triclinic CaZrC₄ (P1̄, #2) (biaxial ε_∥ = +2.4%, (001) plane) was studied in MACE-MPA-0 (machine-learned potential), where its strain-induced change in total energy equals 5.886 meV atom⁻¹ and its direction-averaged in-plane stress σ_ip (positive for tension) equals 2.767 GPa.

orthorhombic SrBi (Cmcm, #63) (pressure: 3 GPa) was studied in PET-OMAD-S (machine-learned potential), where its volume per atom equals 33 Å³/atom.

Co2RhNiP2 (P-62m) was studied in PBE, where its net magnetic moment μ equals 0.1 Bohr magnetons per atom.

trigonal TiS₂ (P3̄m1, #164) was studied in LDA, where its lowest Γ-point phonon frequency excluding acoustic modes (imaginary reported as negative) equals 183.8 1/cm.

tetragonal Cs₃CuF₅ (P4/mbm, #127) (uniaxial strain ∥ [110]: +3%, transverse dimensions constant) was studied in PBE, where its net magnetic moment μ equals 0.1 Bohr magnetons per atom.

Sr3P2As4Cl4 (P3m1) was studied in rev-vdW-DF2, where its formation energy from the elements equals -0.9 eV per atom.

trigonal Ge₃SSe₂ (P3̄m1, #164) was studied in LAK (remark: doubtful: it includes the strain energy of another functional's geometry), where its formation energy from the elements equals 0.0 eV per atom.

trigonal ordered Mg₀.₅Zn₀.₅Se (P3m1, #156) was studied in PBEsol, where its conduction-band effective mass equals 0.13 m0.

Within GFN1-xTB (tight binding), monoclinic TaW₃S₈ (Cm, #8) (biaxial ε_∥ = +2%, (100) plane) is found to have a N(E) within ~0.4 eV of E_F of 0.346 states/eV per atom, a strain-induced change in total energy of 8.997 meV atom⁻¹ and a direction-averaged in-plane stress σ_ip (positive for tension) of 4.135 GPa.

Within SevenNet-l3i5 (machine-learned potential), tetragonal RuNi₃Si₈ (P4/mmm, #123) is found to have a volume per atom of 14 Å³/atom.

NaMoSO (R3m) (+1% biaxial strain in the (0001) plane) was studied in r2SCAN, where its cell parameter a equals 3.132 Å, its lattice constant c equals 19.51 Å, its mass density equals 5.021 g/cm3, its average distance from each atom to its closest neighbor equals 2.286 Å, its d_min(Mo–first shell) equals 2.237 Å and its d_max from Mo to its first coordination shell equals 2.384 Å.

orthorhombic PbGe₇ (Pmm2, #25) was studied in SevenNet-l3i5 (machine-learned potential), where its volume per atom equals 26 Å³/atom.